NiAl intermetallic in Pmmn, (001)-oriented surface, t_film = 15.3 Å by PBE → electronic density of states near the Fermi level (within about 0.2 eV) 0.586 states/eV per atom
ordered Hf0.5Ti0.5Si2 in Amm2, neutral V(Si) center (site 2 of 4), simulation box of 30 atoms by PBEsol → electronic density of states near the Fermi level (within about 0.4 eV) 0.287 states/eV per atom
TiVO4 (titanium vanadium oxide) in P-421m, neutral vanadium on the Ti site, 24-atom cell, chemical potentials of the pure elements by r2SCAN (remark: doubtful: it includes the strain energy of another functional's geometry) → formation energy E_f 1.88 eV
Si2CGe in P3m1, B(C) center (site 2 of 2), on 1 of 8 sublattice sites by PBEsol → electronic density of states near the Fermi level (within about 0.4 eV) 0.149 states/eV per atom